Simulation summary

* SiC (carborundum) (space group P6_3mc, No. 186), Sc_Si at a 30° Si-core Shockley partial on the (0001) basal plane, 4H polytype, Burgers vector 1/3⟨1-100⟩, line along ⟨11-20⟩, glide plane (0001), core structure: glide set, with its core atoms paired along the line, one defect per 12.3 Å of line: DFT-r2SCAN distance from Sc to its nearest atom (at the core, charge -1) 2.14 Å, Löwdin charge of Sc (at the core, charge -1) 1.09 e, distance of its best site from the core's centre (charge -1) 2.7 Å, excess Voronoi volume of its best site in the clean core (charge -1) 4.3 %